Computed values

formula & case & method & remark & result \\
\hline
InGaZnO₄ with an amorphous structure & O atom (bonded to 1 In, 1 Ga and 1 Zn; 2.76 Å from the defect) at an O vacancy holding one H (charge -1; as H on metal; the missing O was bonded to 1 Ga and 2 Zn; nearest metals Ga at 1.7 Å, Zn at 1.9 Å, Zn at 2.1 Å, Ga at 3.2 Å and Ga at 3.6 Å) & DFT-r2SCAN & such values missed their lab check; a learned potential made the glass; it may ionize in a larger cell; metals trap two of the electrons, and in HSE06 such forms are almost never as stable as charge +1 & C_Q(¹⁷O) 5.16 MHz; quadrupolar asymmetry 0.26 \\
non-crystalline In–Ga–Zn oxide with [In]:[Ga]:[Zn] = 2:3:1 & O atom (bonded to 1 In, 2 Ga and 1 Zn at 1.85 to 2.15 Å), defect-free, quenched sample 1 & HSE06 on r2SCAN geometries & such values missed their lab check; a learned potential made the glass & C_Q(¹⁷O) 2.86 MHz \\